Formula  Space group  System  Functional  Remark  Result
SiGeS4  Pccm  1 + 1 superlattice  DFT (LDA)  -  directionally averaged hole effective mass (harmonic mean) 1.393 m_0
orthorhombic PbSnCSi  Pmm2, #25  1/1 superlattice  PET-OMAD-S (machine-learned potential)  -  GH 29.36 GPa; Young's modulus E in the Hill approximation 77.31 GPa; max. Γ phonon freq. (computed cell) 479.4 cm^-1; νH 0.317; longitudinal sound velocity vl (polycrystalline) 4.003 km/s; speed of sound (shear waves, polycrystal) 2.074 km/s
BiSbSTe2  -  sheet, two layers, parallel, Te over S  PBE+D3  doubtful  E_vac − E_CBM 4.37 eV
InSe  -  sheet  PBE+D4  -  formation energy per atom -0.43 eV per atom
BiScSe2Te  -  sheet, 180°-twisted bilayer with Te directly above non-interfacial Se  MS2  doubtful  ionisation energy 3.90 eV
RbNaLi2Se4  P-6m2  3 + 3 superlattice  DFT-PBEsol  -  effective mass of electrons 0.49 m_0
hexagonal CdLiB2  P-6m2, #187  3/3 superlattice  PET-OMat-S (machine-learned potential)  -  formation energy per atom 0.21 eV per atom
Ag2CuAuPd2Sn2  Pm  2 + 2 superlattice  DFT-PBEsol  -  density of electronic states g(E) within roughly 0.4 eV on either side of the Fermi level 0.360 states/eV per atom
orthorhombic SiS2  -  -  DFT (LDA)  -  theoretical E_gap 2.41 eV
hexagonal ZrLu  P-6m2, #187  1/1 superlattice  MACE-MPA-0 (machine-learned potential)  -  mean atomic volume 26.0 Å^3/atom
trigonal WMoSe2Te2  P3m1, #156  2/2 superlattice  PBE+D3(BJ)  -  mass per unit volume 8.759 g/cc; average nearest-neighbor distance 2.629 Å; lattice parameter a 3.385 Å; unit-cell parameter c 26.48 Å; mean W–neighbor distance (6 nearest neighbors) 2.633 Å; mean Mo–neighbor distance (6 nearest neighbors) 2.625 Å
tetragonal SnSiO4  P-421m, #113  -  HSE06@PBE  -  theoretical E_gap 4.02 eV